First-principles data

With DFT (LDA), we obtain for Cr6InSi (Pm-3) (+2% biaxial strain in the (001) plane) a density of states within about 0.2 eV of the Fermi level of 0.703 states/eV per atom.

Calculations on the Rh-Co-Pt compound RhCo6Pt (P-6m2) with PBEsol+SOC yield a density of states within about 0.2 eV of the Fermi level of 0.829 states/eV per atom, a largest spin moment on one atom of 1.720 μB and a largest orbital moment on one atom, in size of 0.080 μB.

Calculations on the Ti-W-Pt-Al compound TiWPt2Al4 (Pmm2) (under biaxial strain of -3% in the (001) plane, other dimensions fixed) with hybrid DFT (HSE06) yield a density of states within about 0.2 eV of the Fermi level of 0.271 states/eV per atom.

Calculations on the Nb-Co-Pt compound Nb3Co3Pt2 (Pmm2) with EV93 yield a density of states within about 0.2 eV of the Fermi level of 0.943 states/eV per atom, a spin polarisation near the Fermi level of -15.49 % and a largest spin moment on one atom of 1.630 μB.

Calculations on PdNiSn2 (P4mm) with DFT (r2SCAN) yield a density of states within about 0.2 eV of the Fermi level of 0.358 states/eV per atom and a mean Fermi velocity of 6.399 10⁵ m/s.

With DFT (LDA), we obtain for rock-salt NbC (Fm-3m) (+1.6% biaxial strain in the (110) plane, other dimensions held) a density of states within about 0.2 eV of the Fermi level of 0.385 states/eV per atom and a mean Fermi velocity of 7.727 10⁵ m/s.

Calculations on the ruthenium palladium platinum silicide RuPd3Pt2Si3 (Amm2) with DFT (r2SCAN) yield a density of states within about 0.2 eV of the Fermi level of 0.479 states/eV per atom, a shear modulus (Hill average) of 51.36 GPa, a Young's modulus (Hill average) of 141.9 GPa, a Poisson's ratio (Hill average) of 0.382, a longitudinal speed of sound in a polycrystal of 4.831 km/s and a transverse speed of sound in a polycrystal of 2.111 km/s.

With MS-B86bl, we obtain for the Lu-Ni-Ga compound LuNiGa5 (P4/mmm) ((001)-plane biaxial strain: +1.5%) a density of states within about 0.2 eV of the Fermi level of 0.358 states/eV per atom.